With PBEsol, we obtain for β-CN2Sr (R-3m) (P = 6 GPa) a lowest zone-center optical phonon frequency (negative if imaginary) of 244.6 cm⁻¹.